DFT results

In₄S₄TeSe (space group Imm2, No. 44) / PBEsol / bulk modulus B0 17 GPa
Tl₂CuPSe₂ (space group I4̄m2, No. 119) / r2SCAN+D3(BJ)-ATM / mean atomic volume 26.1 Å^3/atom
CuAlTe2 (space group I-42d), +3% biaxial strain in the (100) plane / PBEsol / energy relative to the unstrained structure 10.23 meV per atom / mean biaxial stress (tension positive) 1.981 GPa
intermetallic Ti₃CuAl₂ (space group P2/m, No. 10) / PET-OMat-S (machine-learned potential) / formation energy from the elements -0.29 eV atom⁻¹